First-principles data

Q: What does vdW-DF-C09 give for orthorhombic iron tetraboride (+1.5% biaxial strain in the (010) plane)?
A: The electronic DOS in a window of about ±0.2 eV centered on the Fermi energy is 0.316 states/eV per atom.

Q: What does DFT (PBE) give for RbAgF3 [#140]?
A: The electronic DOS in a window of about ±0.2 eV centered on the Fermi energy is 0.229 states/eV per atom.

Task: estimate the PBE+D3(BJ) result for Ag2CoGeO4 [#164] (-1% biaxial strain in the (10-10) plane).
Answer: electronic DOS in a window of about ±0.2 eV centered on the Fermi energy 0.297 states/eV per atom, E_strain 1.556 meV per atom and mean in-plane normal stress in the tension-positive convention -1.752 GPa

Task: estimate the DFT (PBE) result for CaCdSn [#189].
Answer: electronic DOS in a window of about ±0.2 eV centered on the Fermi energy 0.121 states/eV per atom

Q: What does DFT (PBEsol) give for TiSi2C2Sn [P3m1] (at 4 GPa)?
A: The electronic DOS in a window of about ±0.2 eV centered on the Fermi energy is 0.428 states/eV per atom and the maximum site-projected spin moment is 0.184 μB.

Task: estimate the DFT (PBEsol) result for Au2Mn2AsSb [P4mm].
Answer: electronic DOS in a window of about ±0.2 eV centered on the Fermi energy 0.521 states/eV per atom, spin polarization near the Fermi level 10.42 % and maximum site-projected spin moment 3.555 μB

Q: What does DFT (PBE) give for Sn3Al [P4/mmm]?
A: The electronic DOS in a window of about ±0.2 eV centered on the Fermi energy is 0.530 states/eV per atom.

Task: estimate the DFT (PBE) result for NiCoIn [#194].
Answer: electronic DOS in a window of about ±0.2 eV centered on the Fermi energy 1.275 states/eV per atom, spin polarization near the Fermi level -48.15 % and maximum site-projected spin moment 0.812 μB

Task: estimate the LAK result for CoCu3 [#65].
Answer: electronic DOS in a window of about ±0.2 eV centered on the Fermi energy 0.364 states/eV per atom, Fermi-surface average of v_F 5.833 10⁵ m/s, spin polarization near the Fermi level -28.56 % and maximum site-projected spin moment 2.013 μB

Task: estimate the DFT-LDA result for SnCdSeTe [#160].
Answer: electronic DOS in a window of about ±0.2 eV centered on the Fermi energy 0.159 states/eV per atom, Fermi-surface average of v_F 4.703 10⁵ m/s, Voigt–Reuss–Hill shear modulus 23.19 GPa, E_Hill 61.50 GPa, single-crystal elastic constant C11 91.88 GPa and single-crystal elastic constant C12 43.25 GPa

Task: estimate the DFT (PBE) result for orthorhombic Ag3Sn.
Answer: electronic DOS in a window of about ±0.2 eV centered on the Fermi energy 0.277 states/eV per atom

Q: What does DFT (r2SCAN) give for HfCoNiSi2 [#119] (-2.4% biaxial strain in the (001) plane)?
A: The electronic DOS in a window of about ±0.2 eV centered on the Fermi energy is 0.639 states/eV per atom and the mean in-plane normal stress in the tension-positive convention is -7.667 GPa.

Task: estimate the DFT (r2SCAN) result for D022 niobium trialuminide (+3.6% uniaxial strain along [001]).
Answer: electronic DOS in a window of about ±0.2 eV centered on the Fermi energy 0.126 states/eV per atom, E_strain 16.79 meV per atom and stress along the uniaxial loading direction (positive for tension) 9.386 GPa

Task: estimate the AM05+SOC result for Heusler TaRu2Al.
Answer: electronic DOS in a window of about ±0.2 eV centered on the Fermi energy 0.039 states/eV per atom

Task: estimate the DFT (r2SCAN) result for Hf2ZrCN [R3m].
Answer: electronic DOS in a window of about ±0.2 eV centered on the Fermi energy 0.677 states/eV per atom

Task: estimate the LDA (VWN) result for B2 RuV [Pm-3m].
Answer: electronic DOS in a window of about ±0.2 eV centered on the Fermi energy 1.649 states/eV per atom and Fermi-surface average of v_F 2.904 10⁵ m/s

Q: What does DFT (r2SCAN) give for LiZnB2 [#187]?
A: The electronic DOS in a window of about ±0.2 eV centered on the Fermi energy is 0.139 states/eV per atom.

Q: What does RPBE give for AuAl4 [Ccce]?
A: The electronic DOS in a window of about ±0.2 eV centered on the Fermi energy is 0.331 states/eV per atom.

Q: What does LDA (VWN) give for CoPd3Ni2 [#12] (-4.5% uniaxial strain along [001])?
A: The electronic DOS in a window of about ±0.2 eV centered on the Fermi energy is 1.268 states/eV per atom, the spin polarization near the Fermi level is -70.61 % and the maximum site-projected spin moment is 1.908 μB.

Task: estimate the TPSS result for TaNb3VN5 [#160] (at 2 GPa).
Answer: electronic DOS in a window of about ±0.2 eV centered on the Fermi energy 0.539 states/eV per atom

Task: estimate the DFT (PBEsol) result for CoNiGeS4 [#8].
Answer: electronic DOS in a window of about ±0.2 eV centered on the Fermi energy 0.482 states/eV per atom

Q: What does DFT-LDA give for LiBe2SiGe [#129] (-1.5% biaxial strain in the (001) plane, other dimensions held) (remark: doubtful)?
A: The electronic DOS in a window of about ±0.2 eV centered on the Fermi energy is 0.189 states/eV per atom.

Task: estimate the DFT (PBE) result for CoSi2 (cobalt disilicide) [#164] (at 4 GPa).
Answer: electronic DOS in a window of about ±0.2 eV centered on the Fermi energy 0.577 states/eV per atom and Fermi-surface average of v_F 4.205 10⁵ m/s

Q: What does DFT (PBEsol) give for Sc2V2CoCu [P4/mmm]?
A: The electronic DOS in a window of about ±0.2 eV centered on the Fermi energy is 0.784 states/eV per atom, the spin polarization near the Fermi level is 2.00 % and the maximum site-projected spin moment is 0.667 μB.